* tungsten cluster (4 atoms) on SiO2 (α-cristobalite, (101) surface, 4.9 NH2 per nm²), most stable structure located, not reacted with the substrate: PBEsol (remark: the same calculation in r2SCAN+rVV10 missed its lab check; may include a change of the surface itself; rests on an intact structure that is metastable against reacting with the surface; the surface is metastable, as it has a lower form; the flat form isn't level) binding energy per atom against isolated adatoms (positive if bound) 3.86 eV, energy to detach one atom as an isolated adatom 5.60 eV, energy per atom relative to the bulk metal 4.02 eV, binding energy per atom against free atoms (positive if bound) 5.13 eV, energy to split into adsorbed clusters of 2 and 2 atoms 5.58 eV